wurtzite BeO with Mg on 41.7% of the cation sites, stress-free, one quasi-random Be28Mg20O48 cell, lowest unconstrained path found for polarization reversal in 48 formula units
functional: r²SCAN+rVV10
remark: not checked against measurements; the saddle is unconfirmed
switching barrier E_b: 27.5 meV per formula unit

wurtzite AlN with Ca on 16.7% of the cation sites and Hf on 16.7% of the cation sites, (0001) film at -2% biaxial strain, one quasi-random Al32Ca8Hf8N48 cell, lowest unconstrained path found for polarization reversal in 48 formula units
functional: r²SCAN+rVV10
remark: not checked against measurements
switching barrier E_b: 38.9 meV per formula unit

wurtzite-phase ZnO in which sulfur occupies 4.17% of the anion positions, zero stress, Zn48O46S2 supercell, homogeneous polarization switching via the layered hexagonal phase
functional: HSE06 on r²SCAN+rVV10 geometries
remark: not checked against measurements
switching barrier E_b: 153.1 meV per formula unit

polar orthorhombic (Pca21) ZrO2 with Zn on 6.25% of the cation sites and W on 6.25% of the cation sites, stress-free, one Zr28Zn2W2O64 SQS, most favourable unconstrained ferroelectric reversal path identified in a cell of 32 f.u.
functional: HSE06 on r²SCAN+rVV10 geometries
remark: not checked against measurements
switching barrier E_b: 7.2 meV per formula unit

magnesium- and silicon-codoped wurtzite AlN, with 16.7% and 16.7% of cation sites occupied, respectively, (0001) thin film, +3% epitaxial strain, one Al32Mg8Si8N48 SQS supercell, lowest unconstrained path found for ferroelectric switching of 48 f.u.
functional: r2SCAN
remark: not checked against measurements
switching barrier E_b: 72.6 meV per formula unit

wurtzite AlN with Zn on 16.7% of the cation sites and Hf on 16.7% of the cation sites, (0001) film at 0% biaxial strain, one quasi-random Al32Zn8Hf8N48 cell, uniform polarization reversal through the layered hexagonal structure
functional: LDA
remark: not checked against measurements
switching barrier E_b: 290.0 meV per formula unit
ΔE between final and initial polarization states, E_final − E_initial, with dopants kept on their original sites: -8.4 meV per formula unit
ferroelectric polarization P_s along c, half of the total reversal 2P_s: 121.2 μC/cm2

wurtzite AlN with Be on 8.33% of the cation sites and Sn on 8.33% of the cation sites, stress-free, one quasi-random Al40Be4Sn4N48 cell, lowest unconstrained path found for polarization reversal in 48 formula units
functional: HSE06 on r²SCAN+rVV10 geometries
remark: not checked against measurements
switching barrier E_b: 82.0 meV per formula unit

Hf0.5Zr0.5O2, polar orthorhombic phase (Pca21), (011) thin film, +2% epitaxial strain, one Hf16Zr16O64 SQS supercell, lowest unconstrained path found for ferroelectric switching of 32 f.u.
functional: LDA
remark: not checked against measurements
switching barrier E_b: 21.9 meV per formula unit